We ran r²SCAN on r²SCAN+rVV10 geometries on intact adsorbed EtOH on α-cristobalite SiO2(101) with 2.4 OSiMe3 and 2.4 OH per nm² (coverage 0.61 per nm²) (remark: one of several forms of this termination) and found that its change in vacuum level on adsorption (after minus before) is -0.08 eV.